F substituting for N at an undissociated basal screw dislocation in gallium(III) nitride (GaN) [P63mc] (Burgers vector 1/3⟨11-20⟩, line along ⟨11-20⟩, core structure: shuffle set, in the middle of a six-membered ring, one defect per 12.7 Å of line) was studied in HSE06 on r2SCAN geometries (remark: not checked against measurements), where its equilibrium charge state q at the dislocation core for E_F = E_VBM + E_g/2 equals 2 e, its most stable charge state in the bulk with the Fermi level at mid-gap equals 2 e, its +2/0 charge-state transition energy at the dislocation core, referenced to the bulk valence band edge equals 2.07 eV and its charge transition level ε(+2/0) in the bulk, relative to the VBM equals 2.69 eV. The reaction Mg-O + HCl → Mg-Cl + H-O of one molecule with one Mg-O bond in MgSiO3 in non-crystalline form (for cleavage of one typical Mg–O bond of length 2.35 Å, Mg center bound to 6 O, departing O bound to 1 Si and 3 Mg, angles at O of 79°, 113° and 126° to the bond) was studied in r2SCAN+rVV10 (remark: a learned potential made the glass; other bonds change too; the molecule splits at another bond first), where its ZPE correction to ΔE_rxn (relative to the separated gas molecule and glass) equals 0.17 eV. A P atom occupying an O lattice site in monoclinic gallium(III) oxide (on the O site with 4 Ga neighbours at a mean 2.01 Å, and after taking an electron on the O site with 3 Ga neighbours at a mean 1.87 Å, net spin 0 μB at charge +7 and 1 μB at charge +6) was studied in HSE06 (remark: it has rearranged away from the named sites; the same atoms are lower as another defect; one charge is never the lowest (negative U); an unsure charge correction; one vibration describes it poorly; from an extrapolated curve; such values missed their lab check), where its dimensionless Huang–Rhys coupling constant S for the defect relaxing in charge state +6 from its charge +7 geometry equals 78. Within PBEsol on HSE06 geometries, a Zr atom occupying a Hf lattice site complexed with a La atom occupying a Hf lattice site in m-hafnia (charge +2, spin 3/2, about C1 symmetry, nucleus: Zr with 7 O at 2.05 to 2.19 Å, part of the defect, 7.86 Å from the atom with the most spin) (remark: the isotropic part is numerically unsure by about 3 MHz; the isotropic part lacks core polarization) is found to have an a_iso(⁹¹Zr) of 3.41 MHz. Within RPBE//rev-vdW-DF2, RuOF4 on Ru(0001) with 15.7 preadsorbed Zn atoms per nm² (A = 1.02 nm²) (remark: the same calculation in rev-vdW-DF2 missed its lab check on clean surfaces; an adsorbed state may be short-lived) is found to have an adsorption energy ΔE_ads (exothermic negative) of -1.64 eV. Within B3LYP-D4/C-PCM with no outer waters, [Hf(C4H5NO4)(OH)2(H2O)3](aq) (dodecahedral, singlet, ligand bound by 1 amine N and 2 carboxyl O; ligand, in any protonation state: iminodiacetate) is found to have a shortest hafnium–carboxyl oxygen bond length of 2.177 Å, a greatest interatomic distance between hafnium and a carboxyl oxygen bonded to it of 2.196 Å, a hafnium–amine nitrogen bond length of 2.468 Å, a Hf–O distance to the hydroxido ligand of 2.046 Å, a shortest Hf–OH2 bond length of 2.372 Å and a length of the longest hafnium–water bond of 2.382 Å. Within optB88-vdW//rev-vdW-DF2, dissociation of adsorbed SiH2I2 into SiH2I* and I* on Si-terminated Mo3Si(110) bearing 3.0 CO per nm² (A = 1.35 nm²) (remark: the same calculation in rev-vdW-DF2 missed its lab check on clean surfaces' barriers; an adsorbed state may be short-lived) is found to have an E_TS − E(separately adsorbed products) of 0.67 eV. Within r2SCAN on HSE06 geometries, a N atom occupying an O lattice site complexed with an Al atom occupying a Zr lattice site in m-zirconium dioxide (charge -1, spin 1/2, on the O site with 3 Zr at a mean 2.09 Å, about C1 symmetry, nucleus: N with 1 Al at 2.00 Å and 2 Zr at 2.20 to 2.22 Å, part of the defect and with the most spin) (remark: this charge is never the stable one; in a test radical the isotropic part was over 25% off the all-electron value) is found to have an isotropic part of the nitrogen-14 hyperfine tensor of 44.9 MHz and a dipolar hyperfine coupling T of ¹⁴N (A∥ = A_iso + 2T) of 37.4 MHz. an excess Zn atom in non-crystalline Y2O3 (q = +1, E_F = E_g/2 above the VBM, average of the lowest-energy sites of all cells) was studied in PBEsol on r2SCAN geometries (remark: not checked against measurements; a learned potential made the glass; the glass settled further in some cells), where its solution energy with respect to elemental bulk Zn equals 0.06 eV and its E_sol vs. isolated Zn atom equals -1.53 eV. the reaction NH3* → NH2* + H* on Ir(211) precovered with 9.1 NH per nm² (1.09 nm² cell) was studied in harmonic transition-state theory on optB88-vdW//rev-vdW-DF2 (remark: the same calculation in rev-vdW-DF2 missed its lab check on clean surfaces' barriers; the layer rearranges into a higher form than its reference, and a lower one may exist), where its log10 of the reverse rate constant in s⁻¹ at 300 °C, per site at unit coverages equals 5.8. Within optB86b-vdW on r2SCAN geometries, Pd on B's site in ZrB2 [P6/mmm] (rich limits set by the pure elements or spontaneous vacancies, ignoring other compounds) (remark: not checked against measurements; may not be converged with the cell's size) is found to have a solution energy of Pd under Zr-rich conditions, relative to bulk Pd of 2.39 eV and a solution energy of Pd under B-rich conditions, relative to bulk Pd of 3.97 eV. An In atom (bonded to 6 O; 3.63 Å from the defect) at an O vacancy with one H 2.6 Å away (charge -1; as H on metal; the missing O was bonded to 3 In and 1 Ga; the metals nearest to the vacant site are In at 1.7 Å, Ga at 2.2 Å, In at 2.2 Å, Ga at 2.5 Å and Ga at 3.5 Å) in amorphous In-Ga mixed oxide with a molar In-to-Ga ratio of 2:1 was studied in HSE06 on r2SCAN geometries (remark: such values missed their lab check, which had only other elements; a learned potential made the glass; metals trap two of the electrons, and in HSE06 such forms are almost never as stable as charge +1; the sign means little, as η is near 1), where its C_Q(¹¹⁵In) equals 81 MHz. A Ga atom (neighbours O at 1.86, 1.91, 1.96 and 1.97 Å; H at 1.79 Å; nearest metal Zn at 2.88 Å; 1.7 Å from the defect) at an O vacancy holding two H (charge +2; as one H on metal and a hydroxyl; the missing O was bonded to 1 In, 2 Ga and 1 Zn; nearest metals Ga at 1.7 Å, Zn at 2.0 Å, In at 2.2 Å, Ga at 2.9 Å and In at 3.8 Å) in amorphous In-Ga-Zn oxide (In:Ga:Zn = 2:1:1) was studied in HSE06 ΔSCF on r2SCAN geometries (remark: not checked against measurements; a learned potential made the glass; without the cell's charged background, about 0.2 eV higher per unit of positive charge), where its ΔBE(Ga 2p) relative to the Ga mean in the defect-free film equals 0.46 eV. Within LC-ωPBE-D3(BJ)/SMD//B3LYP-D4, HF2⁻ attack, with NH4⁺, on the Si-Si bond of SiF2-Si in water, at an edge site of a ten-atom Si cluster capped with H that models a Si(100) surface (3 additional explicit water molecules, 1 M preassociated etchant, associative pathway) (remark: this method missed its lab check; the change with temperature is unreliable) is found to have a log10 of the reaction rate per bond in 1/s from the Eyring equation at 80 °C with the preassociated etchant complex at 1 M of 0.1. an intermediate of the gas-phase protolysis Pt(MeCp)(CH3)2I + HI → Pt(MeCp)(CH3)I2 + CH4 (singlet PES, new H–C bond alongside the initial Pt–C bond, without any other reacting bonds) was studied in ωB97X-D3(BJ), where its entropy change from the isolated reactants at 298 K and 1 bar equals -143.3 J/(mol K), its Pt–H distance for the extra bond between the two reactants equals 1.89 Å, its Pt-H Mayer bond order (extra bond between the reactants) equals 0.21 and its total Hirshfeld charge of the reactant 1 fragment equals 0.62 e. The reaction C2H2(g) → C2H2* (addition to dangling bonds; one C atom bonds to each site) at two neighbouring rebonded atoms at a step's foot (bare Si and bare Si) on clean, stepped (001) surface of silicon (2×1, SB steps, rebonded edge) (surface supercell of 4.73 nm²) was studied in r2SCAN+rVV10 (remark: this method missed its lab check on barriers; a barrierless path may exist; a higher saddle may lie on the way; a lower path may exist; a structure isn't fully relaxed; the saddle may be that of another motion; the steps were kept buckled, though a level form with spins is lower in some methods), where its ΔE‡_rev equals 2.51 eV. gaseous InMe2(SMe) (name: (methanethiolato)dimethylindium) was studied in binary-encounter-Bethe (BEB) theory on Hartree-Fock orbitals with an ωB97M-V threshold (remark: this method missed its lab check), where its maximum of the total ionization cross section σ_ion(E) for electron collisions equals 16.9 Å². Within PBEsol on r2SCAN+rVV10 geometries, a short-circuited Mo(110)/Hf0.5Zr0.5O2(001)/Mo(110) capacitor with a polar Pca2_1 film (8 cation planes thick, ordered alloy, bcc Mo strained to fit the film, abrupt single-domain model, polarization counted from cubic fluorite, with Nb in place of all the outermost cations and 1/2 O added for each outermost cation at its top interface, polarized toward the top interface) (remark: not checked against measurements) is found to have a change in conduction band offset at the top electrode relative to the stoichiometric interface of 0.25 eV. A Si atom (bonded to 3 Si at 2.35 to 2.37 Å; 0.0 Å from the defect's centre; 0.6 Å into the Si0.75Ge0.25 from the interface) at a Si dangling bond (backed by three Si, a centre of the Pb family) (charge -1; 0.6 Å into the Si0.75Ge0.25 from the interface) in a stack of SiO2 on Si0.75Ge0.25(110) strained to Si was studied in HSE06 ΔSCF (remark: atoms' shifts narrowly missed their lab check; one small model of the interface; the frozen core made Si's shifts 12% too large in test molecules), where its change in the same atom's Si 2p binding energy on introducing the defect equals -1.55 eV. the vapor-phase conversion of CuCl into CuHBrCl via HBr oxidative addition was studied in PBE0-D3(BJ)//ωB97X-D3(BJ) (remark: the same calculation in ωB97M-V missed its lab check on transition metals' reaction enthalpies; a species has a lower, rearranged form; a species is a high-lying triplet, not what would really form), where its reaction enthalpy ΔH_r (298 K) equals 138.9 kJ mol⁻¹. A Zn atom occupying a Sn lattice site complexed with a Ta atom occupying a Sn lattice site in cassiterite (stannic oxide) (charge 0, spin 1/2, about Cs symmetry, nucleus: Sn with 6 O at 2.00 to 2.17 Å, 2.17 Å from the atom with the most spin) was studied in PBEsol on HSE06 geometries (remark: the isotropic part lacks core polarization), where its isotropic ¹¹⁹Sn hyperfine coupling constant A_iso equals 156 MHz and its anisotropic ¹¹⁹Sn hyperfine coupling constant b (A∥ = a + 2b) equals 4.21 MHz. Within r2SCAN on HSE06 geometries, a Pt atom occupying a Si lattice site in 3C-silicon carbide (3C polytype, charge +1, spin 1/2, about C1 symmetry, nucleus: C with 3 Si at 1.86 to 1.91 Å and 1 Pt at 2.02 Å, 2.02 Å from the atom with the most spin) is found to have a net unpaired spin inside the atomic Voronoi polyhedron of 0.113 electrons. Within RPBE//rev-vdW-DF2, silicon-assisted abstraction MoO2Cl2* + Si* → MoO2Cl* + SiCl* on Mo(321) precovered with 5.4 Si per nm² (A = 1.11 nm²) (remark: the barrier may be too low, as DFT didn't follow the whole path) is found to have a coverage-induced shift of the transition-state energy from its clean-surface value, both relative to the gas phase of 3.06 eV. Si–C bond scission in Si(OSiH3)2(OH)–CH3 (low-k SiCOH cluster model) by HF together with H3O⁺ in water (1 M pre-complexed etchant, +3 explicit H2O, associative route, alternative to the lowest route found) was studied in PBE0-D3(BJ)/SMD//B3LYP-D4 (remark: this method missed its lab check), where its effective activation Gibbs energy at 25 °C (maximum rise above the lowest preceding minimum, reactants included) equals 170.2 kJ mol⁻¹. Within HSE06 on r2SCAN geometries, an H atom (of a hydroxyl; nearest O at 0.973 and 2.25 Å; its O has Ga at 2.09 Å (which has 4 O), In at 2.40 Å (6 O), In at 2.40 Å (6 O)) at interstitial H (charge -1; as a hydroxyl; nearest metals Ga at 2.6 Å, In at 2.6 Å, In at 2.6 Å, Ga at 3.1 Å and In at 3.2 Å) in amorphous In-Ga mixed oxide with a molar In-to-Ga ratio of 1:1 (remark: such values missed their lab check, which had only other elements; a learned potential made the glass; it may ionize in a larger cell; metals trap two of the electrons, and in HSE06 such forms are almost never as stable as charge +1; includes a lasting rearrangement of the glass) is found to have a ²H QCC (C_Q) of 0.282 MHz and a quadrupolar asymmetry of 0.03. An O atom (bonded to 3 Zr at 2.06 to 2.35 Å; 2.5 Å from the defect's centre; 3.8 Å into the amorphous Hf0.5Zr0.5O2 from the SiO2/Hf0.5Zr0.5O2 interface nearest the channel's lower face) at an O vacancy (charge +2; 2.8 Å into the amorphous Hf0.5Zr0.5O2 from the SiO2/Hf0.5Zr0.5O2 interface nearest the channel's lower face) in a stack of Hf0.5Zr0.5O2/SiO2 on Si(001) was studied in PBEsol ΔSCF on HSE06 geometries (remark: atoms' shifts narrowly missed their lab check; one small model of the interface; atoms move off their sites; the defect has rebonded away from its first site; a final state kept from drawing electrons into an empty level; includes this model's interface dipole), where its O 1s binding energy shift with respect to the average peak position within the amorphous SiO2 on top of the channel without the defect equals -1.42 eV, its ΔE_IS(O 1s) relative to the mean line in defect-free amorphous SiO2 on the channel's upper face equals 0.13 eV and its final-state (screening) part of the O 1s shift relative to the mean line inside the amorphous SiO2 on the channel's upper face without the defect equals -1.55 eV. An O atom (bonded to 2 In and 2 Ga; to 2 In and 1 Ga without the defect; 2.81 Å from the defect) at an O vacancy with one H 2.5 Å away (charge -1; as H on metal; the missing O was bonded to 2 Ga and 1 Zn; the metals nearest to the vacant site are Ga at 1.4 Å, Zn at 1.6 Å, Ga at 2.9 Å, Ga at 3.4 Å and Zn at 3.4 Å) in amorphous In-Ga-Zn oxide (In:Ga:Zn = 2:3:1) was studied in HSE06 on r2SCAN geometries (remark: such values missed their lab check; a learned potential made the glass; metals trap two of the electrons, and in HSE06 such forms are almost never as stable as charge +1), where its ¹⁷O quadrupolar coupling constant C_Q equals -2.44 MHz. Within HSE06 on r2SCAN geometries, a Ga atom (bonded to 4 O; 3.91 Å from the defect) at interstitial H (charge -1; as H on metal; nearest metals Zn at 1.6 Å, Ga at 1.8 Å, Zn at 2.4 Å, Ga at 3.0 Å and Zn at 3.1 Å) in amorphous Ga-Zn mixed oxide with a molar Ga-to-Zn ratio of 1:1 (remark: such values missed their lab check; a learned potential made the glass; usually not the lowest form at this charge) is found to have a NQCC C_Q for Ga-71 of -8.0 MHz. N on O's site with added H near the interface of amorphous Al2O3 on β-Ga2O3(-201) (β-Ga2O3, d = 3.3 Å from interface 1) was studied in TASK (remark: one site in one model; one charge is only metastable; the passivant doesn't stay bonded at the defect; includes a wider rearrangement of the stack; an unsure charge correction; the same calculation in HSE06 missed its lab check), where its thermodynamic transition level ε(+6/+5) relative to the β-Ga2O3 VBM equals -0.37 eV. A Sc atom occupying a Hf lattice site complexed with an Al atom occupying a Zr lattice site in HZO (HfZrO4) [Pc] (polar orthorhombic phase, Hf and Zr in alternate (001) planes, charge -1, spin 1/2, about C1 symmetry, nucleus: O with 1 Al at 1.98 Å, 1 Zr at 2.04 Å and 1 Hf at 2.13 Å, 2.5 Å from the atom with the most spin) was studied in r2SCAN on HSE06 geometries (remark: this charge is never the stable one), where its ¹⁷O quadrupolar coupling constant C_Q equals -1.33 MHz and its net unpaired spin inside the atomic Voronoi polyhedron equals 0.095 electrons. Within TASK, an As vacancy near the interface of pseudomorphic In0.5Ga0.5As on InP(001) (9.6 Å into In0.5Ga0.5As from interface no. 2, site having 2 Ga and 2 In atoms as bonding partners) (remark: one site in one model; a metastable level in HSE06; not converged with the cell's size; the same calculation in HSE06 missed its lab check) is found to have an ε(0/-1) − E_VBM, In0.5Ga0.5As of 0.68 eV. an fcc Cu bicrystal with substitutional Mg at its Σ5 (310)[001] symmetric tilt boundary (one Mg per 0.20 nm² of grain boundary, 0 K tensile test along the boundary normal without Poisson contraction, 40-site bicrystal, smallest width 3.6 Å, boundary separation 12 Å, strain referenced to the pristine bicrystal length, tensile positive) was studied in r2SCAN (remark: not fully relaxed), where its normal traction at 19.5% strain equals 11.1 GPa, its normal traction at 21% strain equals 10.8 GPa, its normal traction at 24% strain equals 11.0 GPa and its normal traction at 27% strain equals 10.8 GPa.